Compound & Symmetry & Functional & Remark & E$_{mix}$ (ref. PbSe$_{2}$ and PbS$_{2}$, both Pnnm) [meV atom⁻¹] \\
\hline
PbSeS & No. 31 & sX-LDA & doubtful: the cell and its end members may not have kept one structure & 11.09 \\